DFT results

When triclinic YScMg3 (space group P-1, no. 2) is calculated with r²SCAN, the average partial charge on yttrium by Bader partitioning is 0.86 e, the average partial charge on scandium by Bader partitioning is 0.12 e and the average partial charge on magnesium by Bader partitioning is -0.32 e.
When Bi2NiSnO6 (space group P21/c) is calculated with r2SCAN+U, the average partial charge on bismuth by Bader partitioning is 1.95 e, the average partial charge on nickel by Bader partitioning is 1.35 e, the average partial charge on tin by Bader partitioning is 2.52 e and the average partial charge on oxygen by Bader partitioning is -1.30 e.
When AcBrF2 (space group Cmcm) is calculated with r²SCAN, the average partial charge on actinium by Bader partitioning is 2.42 e, the average partial charge on bromine by Bader partitioning is -0.74 e and the average partial charge on fluorine by Bader partitioning is -0.84 e.
When Cs2Zn3GeP4 (space group C222) is calculated with r2SCAN+rVV10, the average partial charge on cesium by Bader partitioning is 0.77 e, the average partial charge on zinc by Bader partitioning is 0.64 e, the average partial charge on germanium by Bader partitioning is 0.70 e and the average partial charge on phosphorus by Bader partitioning is -1.04 e.
We ran r2SCAN+rVV10 on Rb3Bi3US8 (space group R-3m) and found that its average partial charge on rubidium by Bader partitioning is 0.81 e, its average partial charge on bismuth by Bader partitioning is 1.39 e, its average partial charge on uranium by Bader partitioning is 2.11 e and its average partial charge on sulfur by Bader partitioning is -1.09 e.
We ran r²SCAN on monoclinic Sc8Ni2Zn (space group C2/m, no. 12) and found that its average partial charge on scandium by Bader partitioning is 0.88 e, its average partial charge on nickel by Bader partitioning is -2.56 e and its average partial charge on zinc by Bader partitioning is -1.93 e.
We ran r²SCAN on orthorhombic Zr4PdCu3 (space group Pmm2, no. 25) and found that its average partial charge on zirconium by Bader partitioning is 1.36 e, its average partial charge on palladium by Bader partitioning is -1.64 e and its average partial charge on copper by Bader partitioning is -1.27 e.
When tetragonal EuIr4In2Ge4 (space group I-42m, no. 121) is calculated with r²SCAN, the average partial charge on europium by Bader partitioning is 1.41 e, the average partial charge on iridium by Bader partitioning is -1.02 e, the average partial charge on indium by Bader partitioning is 0.68 e and the average partial charge on germanium by Bader partitioning is 0.33 e.
When monoclinic U2Os3Si5 (space group C2/c, no. 15) is calculated with r²SCAN, the average partial charge on uranium by Bader partitioning is 1.62 e, the average partial charge on osmium by Bader partitioning is -1.61 e and the average partial charge on silicon by Bader partitioning is 0.32 e.
When monoclinic NaTl3Np2S6 (space group C2/m, no. 12) is calculated with r2SCAN+rVV10, the average partial charge on sodium by Bader partitioning is 0.86 e, the average partial charge on thallium by Bader partitioning is 0.60 e, the average partial charge on neptunium by Bader partitioning is 2.01 e and the average partial charge on sulfur by Bader partitioning is -1.12 e.
We ran r2SCAN+rVV10 on monoclinic Ba6BiTe2I3 (space group C2/m, no. 12) and found that its average partial charge on barium by Bader partitioning is 1.29 e, its average partial charge on bismuth by Bader partitioning is -1.87 e, its average partial charge on tellurium by Bader partitioning is -1.52 e and its average partial charge on iodine by Bader partitioning is -0.94 e.
When orthorhombic CuPdIrS4 (space group Imma, no. 74) is calculated with r²SCAN, the average partial charge on copper by Bader partitioning is 0.60 e, the average partial charge on palladium by Bader partitioning is 0.59 e, the average partial charge on iridium by Bader partitioning is 0.65 e and the average partial charge on sulfur by Bader partitioning is -0.46 e.
When C12H16Br2O2 (space group P-1) is calculated with r2SCAN+rVV10, the average partial charge on carbon by Bader partitioning is 0.17 e, the average partial charge on hydrogen by Bader partitioning is 0.04 e, the average partial charge on oxygen by Bader partitioning is -1.18 e and the average partial charge on bromine by Bader partitioning is -0.15 e.
When Zr2InAl2 (space group P4/mbm) is calculated with r²SCAN, the average partial charge on zirconium by Bader partitioning is 1.12 e and the average partial charge on indium by Bader partitioning is -0.91 e.
When orthorhombic Mg3CuGe2 (space group Pnma, no. 62) is calculated with r²SCAN, the average partial charge on magnesium by Bader partitioning is 1.57 e, the average partial charge on copper by Bader partitioning is -0.97 e and the average partial charge on germanium by Bader partitioning is -1.87 e.
We ran r²SCAN on monoclinic Ca2Au2Al3 (space group C2/m, no. 12) and found that its average partial charge on calcium by Bader partitioning is 1.36 e, its average partial charge on gold by Bader partitioning is -2.70 e and its average partial charge on aluminum by Bader partitioning is 0.89 e.
When monoclinic KAsSeS (space group Cc, no. 9) is calculated with r2SCAN+rVV10, the average partial charge on potassium by Bader partitioning is 0.82 e, the average partial charge on arsenic by Bader partitioning is 0.63 e, the average partial charge on selenium by Bader partitioning is -0.55 e and the average partial charge on sulfur by Bader partitioning is -0.91 e.
We ran r2SCAN+rVV10 on rhombohedral Na3BiCl6 (space group R-3, no. 148) and found that its average partial charge on sodium by Bader partitioning is 0.88 e, its average partial charge on bismuth by Bader partitioning is 1.78 e and its average partial charge on chlorine by Bader partitioning is -0.74 e.
We ran r²SCAN on tetragonal ordered Na1.5Li0.5Se (space group P-4m2, no. 115) and found that its average partial charge on sodium by Bader partitioning is 0.82 e, its average partial charge on lithium by Bader partitioning is 0.90 e and its average partial charge on selenium by Bader partitioning is -1.68 e.
When orthorhombic (NO2)RuF6 (space group Cmmm, no. 65) is calculated with r2SCAN+rVV10, the average partial charge on ruthenium by Bader partitioning is 2.54 e, the average partial charge on nitrogen by Bader partitioning is 1.07 e, the average partial charge on oxygen by Bader partitioning is -0.08 e and the average partial charge on fluorine by Bader partitioning is -0.58 e.
When TaMo4Si3 (space group I4/mcm) is calculated with r²SCAN, the average partial charge on tantalum by Bader partitioning is 0.72 e, the average partial charge on molybdenum by Bader partitioning is 0.28 e and the average partial charge on silicon by Bader partitioning is -0.62 e.
When monoclinic Rb3BiPu2O9 (space group C2, no. 5) is calculated with r2SCAN+U, the average partial charge on rubidium by Bader partitioning is 0.86 e, the average partial charge on bismuth by Bader partitioning is 1.95 e, the average partial charge on plutonium by Bader partitioning is 2.67 e and the average partial charge on oxygen by Bader partitioning is -1.10 e.
We ran r²SCAN on CsNa2NpO5 (space group Immm) and found that its average partial charge on cesium by Bader partitioning is 0.86 e, its average partial charge on sodium by Bader partitioning is 0.89 e, its average partial charge on neptunium by Bader partitioning is 2.87 e and its average partial charge on oxygen by Bader partitioning is -1.10 e.
We ran r²SCAN on trigonal RbPdTeO6 (space group P312, no. 149) and found that its average partial charge on rubidium by Bader partitioning is 0.92 e, its average partial charge on palladium by Bader partitioning is 1.62 e, its average partial charge on tellurium by Bader partitioning is 3.35 e and its average partial charge on oxygen by Bader partitioning is -0.98 e.
We ran r²SCAN on orthorhombic Sc3NiSi3 (space group Pnma, no. 62) and found that its average partial charge on scandium by Bader partitioning is 1.49 e, its average partial charge on nickel by Bader partitioning is -0.78 e and its average partial charge on silicon by Bader partitioning is -1.23 e.
When monoclinic Ti4TaRu (space group C2/m, no. 12) is calculated with r²SCAN, the average partial charge on titanium by Bader partitioning is 0.86 e, the average partial charge on tantalum by Bader partitioning is -0.95 e and the average partial charge on ruthenium by Bader partitioning is -2.48 e.
We ran r²SCAN on monoclinic Tl2F3 (space group C2/m, no. 12) and found that its average partial charge on thallium by Bader partitioning is 1.12 e and its average partial charge on fluorine by Bader partitioning is -0.75 e.
When fluorite-type SrCl2 (space group Fm-3m) is calculated with r2SCAN+rVV10, the average partial charge on strontium by Bader partitioning is 1.65 e and the average partial charge on chlorine by Bader partitioning is -0.83 e.
When C14H8Cd3N10S6 (space group P-1) is calculated with r2SCAN+rVV10, the average partial charge on cadmium by Bader partitioning is 1.25 e, the average partial charge on carbon by Bader partitioning is 0.58 e, the average partial charge on nitrogen by Bader partitioning is -1.37 e, the average partial charge on hydrogen by Bader partitioning is 0.12 e and the average partial charge on sulfur by Bader partitioning is 0.16 e.
When tetragonal Sr2SnAs2 (space group P4/mbm, no. 127) is calculated with r2SCAN+rVV10, the average partial charge on strontium by Bader partitioning is 1.38 e, the average partial charge on tin by Bader partitioning is -0.41 e and the average partial charge on arsenic by Bader partitioning is -1.17 e.
We ran r²SCAN on monoclinic Zn2Al3 (space group C2/m, no. 12) and found that its average partial charge on zinc by Bader partitioning is -0.44 e and its average partial charge on aluminum by Bader partitioning is 0.29 e.
When orthorhombic ScHfGa3 (space group Cmcm, no. 63) is calculated with r²SCAN, the average partial charge on scandium by Bader partitioning is 1.44 e, the average partial charge on hafnium by Bader partitioning is 1.11 e and the average partial charge on gallium by Bader partitioning is -0.85 e.